Simulation summary

[LDA] Ba4Hf2ZrPbO12 [I4/mmm]: calculated energy gap = 2.21 eV
[PBE] Nb2CS2, Sb substituting for Nb in a sheet, 1 in 14 (remark: doubtful): E_vac − EF = 5.35 eV
[LDA] Ge2Si4C [No. 8], point defect Co_Si (site 1 of 8), 1 out of 16: mean density of states in a window of roughly ±0.4 eV centred on EF = 0.156 states/eV per atom
[revPBE+D3] Zn3CdSe2S2 [No. 6] (remark: doubtful: it includes the strain energy of another functional's geometry): ΔHf = -0.70 eV atom⁻¹